First-principles data

Calculations on monoclinic Ca6Pd2AuN (calcium palladium gold nitride) (P2_1/c, No. 14) with DFT-r2SCAN yield a Fermi-level DOS including spin-orbit effects of 0.42 per eV per atom.

Calculations on cubic Mn-Ni-Rh-Zn compound MnNiRhZn (F-43m, No. 216) with DFT-r2SCAN yield a n(Mn 3d) per atom summed over filled states of 5.6, a Mn 3d-band center vs. EF (occupied states) of -2.52 eV, a n(Ni 3d) per atom summed over filled states of 8.9, a Ni 3d-band center vs. EF (occupied states) of -1.76 eV, a n(Rh 4d) per atom summed over filled states of 8.7 and a Rh 4d-band center vs. EF (occupied states) of -2.45 eV.

With r²SCAN+rVV10, we obtain for C14H19NO (P21) an average Bader volume of C of 8.9 Å3, an average Bader volume of H of 6.7 Å3, an average Bader volume of O of 18.3 Å3 and an average Bader volume of N of 15.4 Å3.

Calculations on La2MgIr3Ge4 (P-4m2) with DFT-r2SCAN yield a mean atomic volume of 19.5 Å³ per atom.

Calculations on tetragonal Ba2Zn3InGe4 (barium zinc indium germanide) (P-4m2, No. 115) with DFT-r2SCAN yield a ratio of absorption cross-section to particle volume for a small sphere suspended in water at wavelengths of 400 to 700 nm of 11 μm²/μm³ and a ratio of absorption cross-section to particle volume for a small sphere suspended in water at wavelengths of 700 to 1350 nm of 5.8 μm²/μm³.

With DFT-r2SCAN, we obtain for Mn2P (P4/nmm) a reflectance (λ = 450 nm) of 47 %, a reflectance (λ = 550 nm) of 54 %, a reflectance (λ = 633 nm) of 52 % and a reflectance (λ = 650 nm) of 52 %.

Calculations on tetragonal FeTaMoO6 (iron tantalum molybdenum oxide) (P4_2nm, No. 102) with r²SCAN+U yield an EFG tensor eigenvalue Vzz for Mo of -2.77 ×10²¹ V/m², a (Vxx − Vyy)/Vzz at the Mo site of 0.82, a magnitude of the Mo quadrupole coupling constant of 1.47 MHz and a highest zero-field quadrupole resonance frequency of the Mo nuclei of 0.402 MHz.

With DFT-r2SCAN, we obtain for beta-disilver selenide an average Bader volume of Ag of 18.6 Å3 and an average Bader volume of Se of 23.2 Å3.

Calculations on hexagonal Ca-Ni-Ga compound Ca2NiGa3 (P6_3/mmc, No. 194) with DFT-r2SCAN yield an imaginary part of the dielectric constant due to interband transitions at 0.5 eV of 64, an imaginary part of the dielectric constant due to interband transitions at 0.75 eV of 30, an imaginary part of the dielectric constant due to interband transitions at 1 eV of 31, an imaginary part of the dielectric constant due to interband transitions at 1.25 eV of 33, an imaginary part of the dielectric constant due to interband transitions at 1.5 eV of 30 and an imaginary part of the dielectric constant due to interband transitions at 2 eV of 20.

With r²SCAN+rVV10, we obtain for caesium silver antimony chloride double perovskite (Fm-3m, No. 225) a density of states effective mass for electrons of 0.93 m_0, an electron effective density of states (Nc) at 300 K of 2.2e+19 per cm³, an energy separation between the two lowest conduction bands of 1.87 eV, a mh of 0.42 m_0, a density of states effective mass of holes of 1.1 m_0 and an effective density of states in the valence band at 300 K of 3e+19 per cm³.

Calculations on rhombohedral Sr-Mg-Pd-Sn compound SrMg2Pd2Sn2 (R-3m, No. 166) with DFT-r2SCAN yield a reflectance (λ = 450 nm) of 25 %, a reflectance (λ = 550 nm) of 42 %, a reflectance (λ = 633 nm) of 62 % and a reflectance (λ = 650 nm) of 65 %.

With DFT-r2SCAN, we obtain for orthorhombic Fr-Au-Tl compound FrAuTl2 (Cmcm, No. 63) an Au 5d PDOS at EF (states/eV/Au atom) of 0.11, a Tl 6s PDOS at EF (states/eV/Tl atom) of 0.077 and a Tl 6p PDOS at EF (states/eV/Tl atom) of 1.05.